{"compound": "Y2PtTe", "space_group": "R-3m", "method": "r2SCAN+rVV10", "electrons per atom (filled shells, Te 5p)": 4.6, "band centre from the Fermi level (filled shells, Te 5p) [eV]": -3.48}
{"compound": "TlTaTeO6", "space_group": "P312", "method": "r2SCAN", "energy above hull [meV/atom]": 87, "cohesive energy [eV/atom]": 5.06, "density [g/cm³]": 6.71, "formation energy with spin-orbit coupling [eV/atom]": -1.768}